{"formula": "ScHfIr2", "case": "(100) slab, roughly 9 Å in thickness, corresponding to a {110} face of the cubic parent", "xc": "HSE06", "theoretical bandgap [eV]": 0.0}
{"formula": "Ga6NSbP2As2", "sg": "Pm", "xc": "HSE06", "theoretical bandgap [eV]": 0.0}
{"formula": "Y4N2S2Se", "sg": "C2/m", "case": "(010) slab, 7.6 Å thick film", "xc": "HSE06", "theoretical bandgap [eV]": 2.5}
{"formula": "ScSbSeTe2", "sg": "C2/m", "xc": "HISS+SOC", "theoretical bandgap [eV]": 1.4}
{"formula": "Y3Ru2Zn", "sg": "P4/mmm", "xc": "HSEsol", "theoretical bandgap [eV]": 0.0}
{"formula": "MoIr4Cu3Al4", "sg": "C2", "case": "(100) surface, 12.2 Å film", "xc": "r²SCAN+SOC", "theoretical bandgap [eV]": 0.0}
{"formula": "FeCo6Pd", "sg": "P3m1", "xc": "HSE12", "theoretical bandgap [eV]": 0.0}
{"formula": "BaMn2Bi2", "sg": "I4/mmm", "case": "(100) surface, 4.5 Å film", "xc": "HSE12", "remark": "not the ground state", "theoretical bandgap [eV]": 0.0}